{"compound": "amorphous indium zinc oxide with an atomic In:Zn ratio of 2:1", "system": "12 O atoms (those within 4 Å of the defect) at interstitial H (charge -1; as H on metal; nearest metals In at 1.8 Å, In at 1.9 Å, Zn at 2.9 Å, In at 3.0 Å and Zn at 3.4 Å)", "method": "DFT-r2SCAN", "remark": "not checked against measurements; a learned potential made the glass; usually not the lowest form at this charge; without the cell's charged background, about 0.2 eV higher per unit of positive charge", "average initial-state O 1s core-level binding energy shift relative to the same atoms in the defect-free structure [eV]": -0.07}